DFT results

DD-PBE0 run on PSF3 (space group No. 31), pressurized to 0.5 GPa finished: computed band gap = 8.69 eV
r2SCAN run on Bi2ScAlO6 (space group No. 146), (0001) biaxial strain, ε = -0.75% finished: static permittivity = 42.1
HSE06 run on Ga2Si2O7 (space group No. 12) finished: computed band gap = 5.69 eV
vdW-DF2 run on Lu4N3 (space group No. 139) finished: energy of formation = -1.50 eV/atom
PBEsol run on CaPt4Ag (space group No. 216) finished: lowest optical phonon at the zone centre (negative if imaginary) = 56.47 cm⁻¹, electron-phonon coupling constant λ = 0.420, electrons' mean free path at 300 K = 5.460 nm
r2SCAN run on In4Al3N2Sb5 (space group R3m) finished: lowest optical phonon at the zone centre (negative if imaginary) = -181.5 cm⁻¹
r2SCAN run on Cs2PdSe2 (space group Immm) finished: lowest optical phonon at the zone centre (negative if imaginary) = 41.63 cm⁻¹, mean electronic relative permittivity = 5.800, long-wavelength refractive index (mean over directions) = 2.408
PBEsol run on CsClF6 (space group R-3m) finished: static permittivity = 7.5